DFT results

Crystal	Symmetry	System	Method	Remark	Result	expt.
Ba4P2S	I41/amd	neutral P self-interstitial, 28-atom supercell, elemental reference states	HSE06	doubtful: it includes the strain energy of another functional's geometry	formation energy 0.6 eV	-
CsScS2	R3m	(11-20) surface, 17.2 Å film	r2SCAN	-	ionization potential 4.0 eV	-
TaTi5O12	C2/m	neutral Ti vacancy (site 3 of 3), 36-atom cell	HISS	doubtful: the run may have ended in a false, metastable or unconverged electronic or spin state	D(E) averaged from about 0.4 eV below to about 0.4 eV above E_F 0.243 states/eV per atom	-
NaInP	C2/m	P-site Si, site fraction 1/12	PBEsol	doubtful	ΔE_sub 1.4 eV	-
Sr2MgZnBi4(1 0 0)	I-4m2	11.4 Å slab	r2SCAN	-	mean nearest-neighbour distance 3.061 angstrom; slab thickness between the outermost nuclei 9.784 angstrom; shortest interatomic distance 2.718 angstrom	-
magnesium silicide(10-10)	P-62m	18.2 Å slab	HSE06	-	calculated VBM–CBM gap 0.0 eV	bulk Mg2Si (antifluorite, Fm-3m): band gap 0.77 eV (0 K)
Mn2IrAl	F-43m	-	r2SCAN+rVV10	doubtful	spin polarization P close to the Fermi level 8.72 %	-
Ag2CuAsO4	P1	H substituting for O (site 3 of 4), 1 in 16	HSE06	doubtful: it includes the strain energy of another functional's geometry	ΔE_sub 1.8 eV	-